| Compound | System | Functional | Remark | Area share of the (101) faces [%] |
|---|---|---|---|---|
| Wulff shape of non-polar orthorhombic (Pbcn) HfO2 | with water at a chemical potential of -1.5 eV from a free molecule's energy at 0 K, built from the faces (001), (010), (011), (100), (101), (110), (111) | r2SCAN+rVV10 | not checked against measurements | 0.0 |